DFT results

amorphous phase of HfSiO4, reaction Hf-O + HCl → Hf-Cl + H-O of one molecule with one Hf-O bond, at one 2.24 Å bond picked as typical, with the attacked Hf bonded to 6 O, and the leaving O to 1 Si and 2 Hf at angles of 104° and 127° to the bond; PBE0-D3(BJ) on r2SCAN+rVV10 geometries (remark: a learned potential made the glass; the molecule splits at another bond first; the attacked bond doesn't fully break); calculated gap of the cell at Γ (in the product) 6.69 eV
conversion of adsorbed Al(CH3)3 and adsorbed CuCl into adsorbed Al(CH3)3Cl and adsorbed Cu on Al-terminated θ-CuAl2(001); r2SCAN+rVV10//rev-vdW-DF2 (remark: the same calculation in rev-vdW-DF2 missed its lab check); activation barrier from the separately adsorbed reactants 0.40 eV
gaseous YFCl2, name: dichlorofluoroyttrium; ωB97X-D3(BJ); Y-F distance 1.979 Å; Y-Cl distance (center to ligand) 2.448 Å; Cl-Y-Cl angle 122 degrees; Cl-Y-F angle 119 degrees
wurtzite GaN with Ca on 16.7% of the cation sites and Ta on 8.33% of the cation sites, stress-free, one quasi-random Ga36Ca8Ta4N48 cell, lowest unconstrained path found for polarization reversal in 48 formula units; DFT-LDA (remark: not checked against measurements); switching barrier 83.5 meV per formula unit
a rearranged form of bare monoclinic HfO2(001), after adsorbing 11.4 HBr per nm², 1.05 nm² cell; r2SCAN+rVV10 (remark: a rebuilt layer, which a real surface needn't reach); mean Bader charge before the modification (lifted surface Hf bonded to 5 Br of the added atoms) 2.64 e; mean Bader charge after the modification (lifted surface Hf bonded to 5 Br of the added atoms) 2.27 e
4H-SiC, C_{Si}–C_{i}, 4H polytype, charge +2, Cs symmetry, local vibrational mode: the 4th highest of 5; r2SCAN meta-GGA (remark: may lie within the host's longitudinal optical band); share of the mode's kinetic energy (on a C 1.46 Å from the defect's C, the higher in share of 2 such) 0.17; share of the mode's kinetic energy (on a C 1.46 Å from the defect's C, the lower in share of 2 such) 0.16; share of the mode's kinetic energy (on one of the defect's two C) 0.15; share of the mode's kinetic energy (on a C 1.47 Å from the defect's C, the higher in share of 2 such) 0.14; share of the mode's kinetic energy (on a C 1.47 Å from the defect's C, the lower in share of 2 such) 0.14; share of the mode's kinetic energy (on the other of the defect's two C) 0.14
wurtzite ZnO, F_{O}–N_{O}, charge +1, spin 1/2, about Cs symmetry, nucleus: O with 4 Zn at 1.92 to 1.99 Å, 3.24 Å from the atom with the most spin, mean of 2 alike; DD-PBE0 on HSE06 geometries; isotropic ¹⁷O hyperfine coupling a -1.22 MHz; axial ¹⁷O hyperfine coupling b (A∥ = a + 2b) -2.35 MHz; quadrupole coupling eQVzz/h of ¹⁷O -0.58 MHz; net spin on the atom (in its Voronoi cell) 0.011 electrons
the reaction Rh(C2H4)2(Cp)* → Rh(cyclo[CCHCHCHCH])(C2H4)2* + H* on Rh(111) precovered with 3.8 NH per nm², 1.57 nm² cell; r2SCAN+rVV10//rev-vdW-DF2 (remark: the same calculation in rev-vdW-DF2 missed its lab check on clean surfaces' barriers; any barrier to entering the layer is left out; the slab's lower magnetic state isn't used); energy of the transition state relative to the gas-phase reactant -0.63 eV
CH2CC(a) → CHCC(a) + H(a) on the Mo(110) facet; harmonic transition-state theory on optB88-vdW//rev-vdW-DF2 (remark: the same calculation in rev-vdW-DF2 missed its lab check on barriers); log10 of the forward rate constant in s⁻¹ (200 °C) 6.9; log10 of the forward rate constant in s⁻¹ (300 °C) 8.0; log10 of the forward rate constant in s⁻¹ (400 °C) 8.7; log10 of the backward rate constant in s⁻¹ (300 °C, per site at unit coverages) 4.3
amorphous In-Ga-Zn-O (In:Ga:Zn = 2:1:1), O atom (bonded to 3 In and 1 Ga; 2.96 Å from the defect) at interstitial H (charge -1; as H on metal; nearest metals In at 1.7 Å, In at 2.1 Å, Zn at 2.5 Å, In at 3.2 Å and In at 3.4 Å); LAK on r2SCAN geometries (remark: such values missed their lab check; a learned potential made the glass; usually not the lowest form at this charge; includes a lasting rearrangement of the glass); quadrupole coupling C_Q of ¹⁷O 2.20 MHz
gaseous NbF3⁻, doublet, anion of: niobium trifluoride; ωB97X-D3(BJ) (remark: a ground state's spin is unsure); shortest Nb-F distance (center to ligand) 1.905 Å; longest Nb-F distance (center to ligand) 1.925 Å; smallest F-Nb-F angle 103 degrees; largest F-Nb-F angle 133 degrees
overlayer of CH3 on Si-terminated CoSi2(111), 1.12 nm² cell; optB88-vdW//rev-vdW-DF2 (remark: not checked against measurements; the surface itself rearranges; the thin slab's top layer has slid); mean adsorption energy per adsorbate (negative if bound) (8.1 per nm²) -2.45 eV; mean adsorption energy per adsorbate (negative if bound) (9.0 per nm²) -2.24 eV; mean adsorption energy per adsorbate (negative if bound) (9.9 per nm²) -2.07 eV